Calculated properties

## AlCu (space group P-6m2), +2% uniaxial strain along [1-100], other dimensions held
DFT-LDA results
N(E) within ~0.2 eV of EF: 0.235 states/eV per atom
average electron speed at the Fermi level: 8.308 10⁵ m/s
elastic strain energy: 2.358 meV per atom

## HfSi (hafnium monosilicide) (space group No. 65), in the TiSi lattice
DFT-LDA results
N(E) within ~0.2 eV of EF: 0.306 states/eV per atom

## SiGe (space group No. 194)
revPBE results
remark: doubtful
N(E) within ~0.2 eV of EF: 0.330 states/eV per atom

## L12 SiNi₃, in the PtNi₃ lattice
GGA-PBEsol results
remark: doubtful
N(E) within ~0.2 eV of EF: 0.512 states/eV per atom

## SrPd₂AsSb (space group No. 107)
GGA-PBEsol results
N(E) within ~0.2 eV of EF: 0.384 states/eV per atom

## Li₃Hg (space group No. 221)
GGA-PBEsol results
N(E) within ~0.2 eV of EF: 0.365 states/eV per atom
average electron speed at the Fermi level: 8.214 10⁵ m/s
polycrystalline shear modulus in the Voigt-Reuss-Hill approximation: 13.70 GPa
VRH-averaged elastic modulus E: 35.19 GPa
elastic constant C11: 35.83 GPa
elastic constant C12: 22.86 GPa

## V₃CN₂ (space group No. 155)
LDA (VWN) results
N(E) within ~0.2 eV of EF: 0.624 states/eV per atom

## AlB₃N₂Sb₂ (space group No. 156)
GGA-PBE results
N(E) within ~0.2 eV of EF: 0.149 states/eV per atom

## CsCl-type NiTi
GGA-PBE results
N(E) within ~0.2 eV of EF: 1.434 states/eV per atom
average electron speed at the Fermi level: 3.310 10⁵ m/s

## RuCo₅ (space group No. 10), uniaxial strain ∥ [010]: -1%
revPBE results
N(E) within ~0.2 eV of EF: 1.337 states/eV per atom
spin polarisation near the Fermi level: -47.52 %
largest local magnetic moment (spin contribution): 1.814 μB

## Hf₂N (dihafnium nitride) (space group No. 136), uniaxial strain ∥ [001]: +2%
GGA-PBE results
N(E) within ~0.2 eV of EF: 0.442 states/eV per atom
elastic strain energy: 6.508 meV per atom
applied uniaxial stress (σ > 0 for tension): 6.683 GPa

## NiCu₃Al₃ (space group No. 8)
GGA-PBEsol results
N(E) within ~0.2 eV of EF: 0.239 states/eV per atom